Computed values

α-cristobalite SiO2(101) with 4.9 Si-H per nm², recoil ejection of O from the surface, single recoil event of 12.53 eV, O knocked outward at 0° to the surface normal, starting 1.34 Å below the highest atom, 2 O-Si bonds to the substrate, 1.63 nm² supercell at 0 K by r²SCAN molecular dynamics => kinetic energy of the oxygen atom's motion normal to the surface at 4.49 fs into the trajectory 10.72 eV, kinetic energy of the oxygen atom's motion normal to the surface at 9.61 fs into the trajectory 7.10 eV, kinetic energy of the oxygen atom's motion normal to the surface at 15 fs into the trajectory 4.19 eV, kinetic energy of the oxygen atom's motion normal to the surface at 23.51 fs into the trajectory 2.16 eV, kinetic energy of the oxygen atom's motion normal to the surface at 34.95 fs into the trajectory 1.14 eV, kinetic energy of the oxygen atom's motion normal to the surface at 51.24 fs into the trajectory 0.50 eV